Simulation summary

According to rev-vdW-DF2, the reaction chd* → cyclo[CH2CHCHCHCHCH]* + H* on Ru(0001) precovered with 5.9 CH3 per nm² (1.02 nm² cell, chd: 1,3-cyclohexadiene) (remark: this method missed its lab check on clean surfaces' barriers; any barrier to entering the layer is left out) has a saddle-point energy with respect to the gaseous reactant of -0.99 eV.